Simulation summary

NiCuSb2(10-10) surface (#164); BEEF-vdW, on RPBE's structures; BEEF-vdW adsorption energy of OH 0.38 eV; Cl adsorption energy (BEEF-vdW) -0.40 eV; BEEF-vdW adsorption energy difference E_ads(Cl) − E_ads(OH) -0.78 eV
Nb5Ga4(11-22) surface (#193), slab: large; BEEF-vdW, on RPBE's structures; BEEF-vdW adsorption energy of OH -1.77 eV
B2 AuZn (Pm-3m), (110) surface; BEEF-vdW, on RPBE's structures; BEEF-vdW adsorption energy of OH -0.04 eV; Cl adsorption energy (BEEF-vdW) -0.72 eV; BEEF-vdW adsorption energy difference E_ads(Cl) − E_ads(OH) -0.68 eV